First-principles data

Within HSE06, Ga(NH3)F3 [Aem2] is found to have a calculated electronic band gap of 7.68 eV.

Within HSE06, CdCaGe [P-62m] is found to have a calculated electronic band gap of 0.00 eV.

Within r²SCAN+rVV10, Cs2PuI4Cl2 [C2/m] is found to have a calculated electronic band gap of 0.77 eV.

MgFeVP4O14 [P1] was studied in HSE06, where its calculated electronic band gap equals 2.44 eV.

Within HSE06, USn2F8 [C2/m] is found to have a calculated electronic band gap of 3.51 eV.

Within r²SCAN+U, PuFr2O3 [Cmc2_1] is found to have a calculated electronic band gap of 1.88 eV.

laitakarite (Bi4Se3) [R-3m] was studied in HSE06, where its calculated electronic band gap equals 0.00 eV.

Mg4Zn3Ga [R-3m] was studied in r2SCAN, where its calculated electronic band gap equals 0.00 eV.

In3PbCs3Br8 [R-3m] was studied in r²SCAN+rVV10, where its calculated electronic band gap equals 2.68 eV.

Within HSE06, Rb3CeSc2Se6 [C2/m] is found to have a calculated electronic band gap of 2.53 eV.

Sr2BaCs3Cl9 [P-3m1] was studied in HSE06, where its calculated electronic band gap equals 6.22 eV.

Within HSE06, Al4Zr2HfC6 [R-3m] is found to have a calculated electronic band gap of 0.00 eV.